DFT results

cyclo[CH(SiI3)CHCHCHCH] on Si-terminated tetragonal MoSi2(112) | rev-vdW-DF2 | shortest interfacial C–Si bond, adsorbate C to surface Si: 2.00 Å | longest I–Si bond in the adsorbed species: 2.49 Å | r(Si–C) within the adsorbate: 1.89 Å | longest carbon-carbon bond length in the adsorbate: 1.56 Å